Task: estimate the r2SCAN+rVV10 result for the band of the umbrella of CH3 bonded to Si (3 modes per cell) at the reacting site before the step Cl* + SiMe3* → SiMe3Cl (earlier: SiMe3Cl dissociates at its bond to Cl) on clean Ir(111) (cell area 1.0 nm²) (remark: such values missed their lab check in r2SCAN+rVV10).
Answer: harmonic wavenumber of the lowest mode in the band 1243 cm⁻¹ and highest harmonic normal-mode frequency within the band 1255 cm⁻¹

Task: estimate the r2SCAN+rVV10 result for the band of the antisymmetric deformation of CH3 bonded to N (mixed with the antisymmetric deformation of CH3 bonded to C; 6 modes per cell) at the reacting site after the step N-H* + Hf(NEtMe)4 → N-Hf(NEtMe)3* + HNEtMe on Si(100)-2×1 saturated with one NH2 and one H per dimer (NH2 groups aligned on one side of the row) (cell area 1.2 nm²) (remark: the product may have lower forms).
Answer: harmonic wavenumber of the lowest mode in the band 1454 cm⁻¹, highest harmonic normal-mode frequency within the band 1504 cm⁻¹, ν̃_harm (E ⊥ surface) 1470 cm⁻¹ and infrared absorption wavenumber (harmonic approx., in-plane field) 1481 cm⁻¹

Q: What does r2SCAN+rVV10 give for the band of the symmetric C-H stretch of CH3 bonded to N (mixed with the C-H stretch of CH3 bonded to N; the lower in wavenumber of 2 such; 4 modes per cell) at the reacting site after the step N-H* + Hf(NMe2)4 → N-Hf(NMe2)3* + HNMe2 on amorphous Si3N4 with 4.3 NH2/nm² and 4.3 NH/nm² (cell area 1.2 nm²) (remark: such values missed their lab check in r2SCAN+rVV10; one small patch, and a learned potential made the glass; the product may have lower forms)?
A: The harmonic wavenumber of the lowest mode in the band is 2906 cm⁻¹ and the highest harmonic normal-mode frequency within the band is 2925 cm⁻¹.

Q: What does r2SCAN+rVV10 give for the band of the symmetric C-H stretch of CH3 bonded to Si (2 modes per cell) at the reacting site before the step O-H* + SiMe3(NMe2) → O-SiMe3* + HNMe2 on α-cristobalite SiO2(101) with 2.4 trimethylsilyl-capped oxygen atoms and 2.4 OH groups per nm² (cell area 1.6 nm²) (remark: such values missed their lab check in r2SCAN+rVV10; one of several forms of this termination)?
A: The harmonic wavenumber of the lowest mode in the band is 3008 cm⁻¹ and the highest harmonic normal-mode frequency within the band is 3019 cm⁻¹.

Task: estimate the r2SCAN+rVV10 result for the band of the antisymmetric C-H stretch of CH3 bonded to N (the higher in wavenumber of 2 such; 9 modes per cell) at the reacting site after the step Ti(NMe2)4 → Ti(NMe2)3* + NMe2* on Ru(0001), with a quarter layer of O in hcp hollows (2×2) (cell area 1.0 nm²) (remark: such values missed their lab check in r2SCAN+rVV10; the product may have lower forms).
Answer: harmonic wavenumber of the lowest mode in the band 3003 cm⁻¹ and highest harmonic normal-mode frequency within the band 3090 cm⁻¹

Q: What does r2SCAN+rVV10 give for the band of the symmetric C-H stretch of CH3 bonded to Si (3 modes per cell) at the reacting site after the step SiMe3(NMe2) → SiMe3* + NMe2* on bare Au(111) (1.2 nm² cell) (remark: such values missed their lab check in r2SCAN+rVV10; the real surface's full reconstruction is left out; the product may have lower forms)?
A: The harmonic wavenumber of the lowest mode in the band is 2987 cm⁻¹ and the highest harmonic normal-mode frequency within the band is 2996 cm⁻¹.